Formula; Space group; System; Theory; Remark; Substitution energy [eV]
LaZnC; C2/m, monoclinic; Al-for-Zn substitution, sublattice concentration 1/8; DFT-PBEsol; -; -0.13
Ba2ZnSn; P21/m; Al substituting for Sn, 1 in 8; r2SCAN+SOC; doubtful: it includes the strain energy of another functional's geometry; 1.60
Cu₂CdSiSSe₃; Cm, monoclinic; Te-for-S substitution, sublattice concentration 1/4; DFT-PBEsol; -; 1.02
Cu₃AsS₄; P4̄3m, cubic; Sn-for-As substitution, sublattice concentration 1/4; hybrid DFT (HSE06); doubtful: it includes the strain energy of another functional's geometry; -1.08
Mg4STe3; Pmm2; As substituting for S, 1 in 4; DFT-PBEsol; -; 2.92
beta-U₃O₈; -; Hf-for-U substitution (site 1 of 3), sublattice concentration 1/12; DFT-PBEsol; -; -0.19
IrNi₃Ge₂; Pmc2₁, orthorhombic; Ga-for-Ge substitution (next to 4 Ir and 5 Ni), sublattice concentration 1/8; DFT-PBEsol; -; -0.11
NiVO₄; Imma, orthorhombic; Mo-for-vanadium substitution, sublattice concentration 1/6; DFT (r2SCAN); -; 0.68
L12 Pt₃Ag; -; Li-for-Pt substitution, sublattice concentration 1/24; rev-vdW-DF2; doubtful: it includes the strain energy of another functional's geometry; -0.89
β-InSe; P6₃/mmc, hexagonal; Al-for-Se substitution, sublattice concentration 1/16; DFT (LDA); doubtful: it includes the strain energy of another functional's geometry; 3.10
In₃Ga₃As₅Sb; Pmm2, orthorhombic; P-for-Sb substitution, sublattice concentration 1/4; optPBE-vdW; doubtful: it includes the strain energy of another functional's geometry; -0.46
Sr3MgO; Pm-3m; B substituting for O, 1 in 8; DFT-PBEsol; -; 7.75
TeOSe; P2₁/m, monoclinic; Sb-for-Se substitution, sublattice concentration 1/8; r2SCAN+D3(BJ); -; 1.29
Pt2Ge; I4/mmm; Bi substituting for Ge, 1 in 8; DFT (LDA); doubtful: it includes the strain energy of another functional's geometry; 1.85
Y₃NiAl₃; P1̄, triclinic; Cu-for-Ni substitution, sublattice concentration 1/4; DFT-PBEsol; -; 0.53
L12 AuCu₃; Pm3̄m, cubic; In-for-Cu substitution, sublattice concentration 1/24; hybrid DFT (HSE06); -; 0.01
CuHf₂Bi₃; P4̄m2, tetragonal; Hg-for-Cu substitution, sublattice concentration 1/4; r2SCAN+SOC; doubtful: it includes the strain energy of another functional's geometry; -0.30
AgInHfS4; Imma; Pb substituting for In, 1 in 4; PET-OMAD-S (machine-learned potential); -; 0.91
Sb₂Se₂Te; R3m, rhombohedral; Pb-for-Sb substitution (next to 6 Se), sublattice concentration 1/14; rVV10; -; -0.22
SnGe₅; C222₁, orthorhombic; Ga-for-Ge substitution (site 2 of 4), sublattice concentration 1/20; DFT (r2SCAN); -; 0.03
Y₃Ru₂Au; P4/mmm, tetragonal; Cd-for-Au substitution, sublattice concentration 1/4; SOGGA; doubtful: it includes the strain energy of another functional's geometry; 0.98
ZrPt₅Sb; P4/mmm, tetragonal; Hf-for-Zr substitution, sublattice concentration 1/4; DFT-PBEsol; -; -0.11
AgCu₄Bi; F4̄3m, cubic; Pd-for-Cu substitution, sublattice concentration 1/16; MACE-MPA-0 (machine-learned potential); -; -0.59
AgCuSn; F4̄3m, cubic; Pb-for-Ag substitution, sublattice concentration 1/8; DFT (r2SCAN); -; 0.14